Computed values

Al4Sb3As [P-43m, cubic], Se incorporated on the As sublattice, ordered alloy; r²SCAN+rVV10 with HSE06 band edges + a hydrogenic model with r²SCAN's band mass (remark: spin-orbit coupling matters here, and is left out; this method missed its lab check); (+/0) thermodynamic transition level above the valence band edge: 1.40 eV; (+/0) thermodynamic transition level below the conduction band edge: 0.02 eV
single-layer SnSe2 stacked on polar single-layer In2Te3 with the α-In2Se3 structure, (toward SnSe2) minus (away from SnSe2) polarization, 2×2 on √3×√3 rotated by 30°, polar layer strained to fit; rev-vdW-DF2 (remark: not checked against measurements; rough, as the gap is nearly or fully closed; sensitive to the choice of valence shells); ΔE/A: 0.45 meV/Å^2